According to r2SCAN+rVV10 with HSE06 band edges, the I4₁/a CaWO₄(001)/I4₁/a AgTcO₄(001) heterointerface has a valence offset (film less substrate) of -0.687 eV and a conduction offset (film less substrate) of 2.38 eV.

At the r2SCAN+rVV10 with HSE06 band edges level, the P3̄m1 MgCl₂(0001)/R3̄c Al₂O₃(0001) heterointerface shows a valence offset (film less substrate) of -1.92 eV and a conduction offset (film less substrate) of -3.12 eV.

According to r2SCAN meta-GGA, a-Al₂Ba₂O₅ on top of GaN (remark: a learned potential made the glass) has an insulator density of 4.29 g/cm³ and an insulator's optical permittivity of 2.97.

According to r2SCAN+rVV10, Fm-3m BaS(100) on C2/c Y2SiO5(10-1) has a work of separation of 1.21 J/m², a shortest distance across of 2.54 Å and an interface dipole of -1.16 eV.